DFT results

formula & space group & theory & mean distance between the silicon site and the 6 closest atoms [Å] \\
\hline
monoclinic SiSeS & P2/m, #10 & r2SCAN meta-GGA & 2.411 \\
monoclinic Sc$_{8}$Si$_{2}$N$_{2}$Se$_{3}$S & C2/m, #12 & r2SCAN meta-GGA & 2.573 \\
monoclinic HfSi$_{3}$O$_{8}$ & C2/m, #12 & r2SCAN meta-GGA & 1.809 \\
monoclinic Zr$_{2}$Nb$_{2}$Si$_{3}$ & C2/m, #12 & r2SCAN meta-GGA & 2.568 \\